Calculations on the tin–vacancy complex (SnHf–VO) in monoclinic hafnium oxide (charge +1, spin 1/2, on the O site with 3 Hf at a mean 2.08 Å, about C1 symmetry, nucleus: Hf with 6 O at 2.01 to 2.21 Å, 3.38 Å from the atom with the most spin) with DD-PBE0 on HSE06 geometries (remark: this charge is never the stable one; the isotropic part lacks core polarization) yield an isotropic hyperfine coupling constant of ¹⁷⁷Hf of 12.7 MHz and a dipolar ¹⁷⁷Hf hyperfine coupling constant T (A∥ = a_iso + 2T) of 1.43 MHz.